## Ga2Ru (No. 70), under biaxial strain of +0.75% in the (001) plane
MACE-MPA-0 (machine-learned potential) results
energy relative to the unstrained cell: 1.217 meV/atom
mean in-plane stress, positive in tension: 1.778 GPa

## AgSSeY (No. 156), under biaxial strain of +1% in the (0001) plane
CHGNet 0.3.0 (machine-learned potential) results
energy relative to the unstrained cell: 0.662 meV/atom
mean in-plane stress, positive in tension: 0.423 GPa